Computed values

Q: What does r2SCAN meta-GGA give for a free-standing 2.97 nm thick (111) film of CoSi2 (Fm-3m) (29 atomic layers, both faces Si-terminated and cut 1.53 Å above the next Si layer, 300 K, current along [10-1], by projection on atomic spheres)?
A: The share of the ballistic conductance carried by surface states (over 75% of their weight within 5 Å of the surface) is 2 %.